DFT results

RbGaO2 (Fd-3m) (-2% biaxial strain in the (001) plane) was studied in DFT (PBEsol) (remark: doubtful), where its hole effective mass mh* harmonically averaged over directions equals 1.829 m_e and its average in-plane stress (σxx + σyy)/2 (tensile > 0) equals -0.646 GPa.

A sheet of Bi2Te3 was studied in DFT (PBEsol), where its hole effective mass mh* harmonically averaged over directions equals 0.550 m_e.

Mg3Al2N4 (C2/c, monoclinic) (+3% (100) biaxial strain) was studied in DFT-LDA (remark: doubtful), where its hole effective mass mh* harmonically averaged over directions equals 0.702 m_e.

ordered Sc0.25In0.5Ga0.25N (Cm, monoclinic) was studied in DFT-LDA (remark: doubtful), where its hole effective mass mh* harmonically averaged over directions equals 1.184 m_e.

Within DFT (PBE), ordered W0.5Mo0.5O3 (Pmm2, orthorhombic) (+1% (010) biaxial strain) (remark: doubtful: the gap is so narrow that the bands may be inverted) is found to have a hole effective mass mh* harmonically averaged over directions of 1.714 m_e.

ordered Cd0.25Zn0.75O (Cm, monoclinic) was studied in PW91, where its hole effective mass mh* harmonically averaged over directions equals 0.298 m_e.

ordered Zr0.75Hf0.25O2 (Pmm2, orthorhombic) (-1.5% uniaxial strain parallel to [100]) was studied in DFT (PBEsol) (remark: doubtful), where its hole effective mass mh* harmonically averaged over directions equals 1.176 m_e.

Within DFT-LDA, Ca2ZrSnO6 (P4/mmm, tetragonal) (remark: doubtful) is found to have a hole effective mass mh* harmonically averaged over directions of 1.134 m_e.

ordered TlI0.5Br0.5 (P4/mmm, tetragonal) was studied in DFT (PBEsol), where its hole effective mass mh* harmonically averaged over directions equals 0.285 m_e, its G_VRH equals 7.31 GPa, its polycrystalline Young's modulus (Hill) equals 19.46 GPa, its single-crystal elastic constant C11 equals 29.45 GPa and its single-crystal elastic constant C12 equals 23.30 GPa.

K4AgAlSn2 (C2/m, monoclinic) was studied in DFT-LDA (remark: doubtful: the gap is so narrow that the bands may be inverted), where its hole effective mass mh* harmonically averaged over directions equals 0.789 m_e.

MgZn6O7 (Imm2) was studied in PBE+D3(BJ), where its hole effective mass mh* harmonically averaged over directions equals 0.530 m_e, its G_VRH equals 37.85 GPa, its polycrystalline Young's modulus (Hill) equals 104.5 GPa, its Poisson's ratio (Voigt–Reuss–Hill average) equals 0.381 and its longitudinal wave velocity of the polycrystalline aggregate equals 6.171 km s⁻¹.

Within DFT (r2SCAN), ZrS2 (Pca21) (+0.75% uniaxial strain along [100]) is found to have a hole effective mass mh* harmonically averaged over directions of 0.411 m_e, a strain energy of 0.538 meV per atom and a longitudinal stress in uniaxial tension (+) or compression (−) of 1.129 GPa.

Within PBE+D3(BJ), Ba2PbSnF8 (P4mm, tetragonal) is found to have a hole effective mass mh* harmonically averaged over directions of 1.944 m_e.

Within DFT (PBE), Zn3InScO6 (R3m) is found to have a hole effective mass mh* harmonically averaged over directions of 1.489 m_e.

Within DFT (PBE), NaAgCl2 (P-3m1, trigonal) (-1.5% (0001) biaxial strain) (remark: doubtful) is found to have a hole effective mass mh* harmonically averaged over directions of 1.372 m_e.

An atomically thin sheet of tungsten diselenide (using the WS2 cell parameters) was studied in DFT-LDA, where its hole effective mass mh* harmonically averaged over directions equals 0.524 m_e.

Within DFT-LDA, ordered Cd0.5Mg0.5Ga2O4 (F-43m, cubic) (remark: doubtful) is found to have a hole effective mass mh* harmonically averaged over directions of 2.555 m_e.

MgTa2O6 (P42/mnm) was studied in DFT (PBEsol), where its hole effective mass mh* harmonically averaged over directions equals 1.963 m_e.

Within SCAN, CdMnSSe (Cm, monoclinic) is found to have a hole effective mass mh* harmonically averaged over directions of 0.333 m_e and a maximum local spin moment of 4.426 μ_B.

Ca2TiSiO6 (P4/mmm, tetragonal) (+0.5% uniaxial strain parallel to [110]) was studied in DFT (PBEsol) (remark: doubtful), where its hole effective mass mh* harmonically averaged over directions equals 1.061 m_e.

Within DFT (r2SCAN), In2GaYN4 (Pm, monoclinic) is found to have a hole effective mass mh* harmonically averaged over directions of 1.925 m_e.

A sheet of SnSe (+1% biaxial strain in its plane) was studied in DFT (PBE), where its hole effective mass mh* harmonically averaged over directions equals 0.176 m_e, its strain energy equals 1.357 meV per atom and its mean in-plane stress (σxx + σyy)/2 (negative in compression) equals 0.466 N/m.

Within DFT (r2SCAN), TiGe3O8 (C2/m) (+2% biaxial strain in the (010) plane) is found to have a hole effective mass mh* harmonically averaged over directions of 1.554 m_e, a strain energy of 8.397 meV per atom and an average in-plane stress (σxx + σyy)/2 (tensile > 0) of 7.213 GPa.

Cs3ZnCl5 (I4/mcm, tetragonal) was studied in DFT (PBE) (remark: doubtful), where its hole effective mass mh* harmonically averaged over directions equals 2.900 m_e.

B2Nb2SO7 (Cm, monoclinic) was studied in DFT (PBE), where its hole effective mass mh* harmonically averaged over directions equals 1.300 m_e.

Within r2SCAN+D3(BJ), Ga5NP3As (Imm2) is found to have a hole effective mass mh* harmonically averaged over directions of 0.210 m_e.

MgZnSi2As4 (I-4) (-1.2% uniaxial strain along [110]) was studied in DFT (PBEsol), where its hole effective mass mh* harmonically averaged over directions equals 0.188 m_e, its strain energy equals 0.912 meV per atom and its longitudinal stress in uniaxial tension (+) or compression (−) equals -1.066 GPa.

Within DFT (PBEsol), yttrium orthoaluminate (I4/mcm, tetragonal) (remark: doubtful) is found to have a hole effective mass mh* harmonically averaged over directions of 0.972 m_e.

Within DFT (PBE), SrPbHf2O6 (P4/mmm, tetragonal) (remark: doubtful) is found to have a hole effective mass mh* harmonically averaged over directions of 1.562 m_e.

Within rev-vdW-DF2, Ge2O3H2 (R-3, rhombohedral) (+1.5% shear deformation between [11-20] and [1-100]) is found to have a hole effective mass mh* harmonically averaged over directions of 2.683 m_e, a strain energy of 0.077 meV per atom and a shear component of the stress tensor of 0.118 GPa.

ordered Ga0.5Al0.5As0.25P0.75 (Fmm2, orthorhombic) (under uniaxial strain of +2% in the [010] direction, other dimensions fixed) was studied in PBEsol+D3(BJ), where its hole effective mass mh* harmonically averaged over directions equals 0.232 m_e.

Within GLLB-SC, thallium arsenic selenide (R3m, rhombohedral) (remark: doubtful) is found to have a hole effective mass mh* harmonically averaged over directions of 0.487 m_e.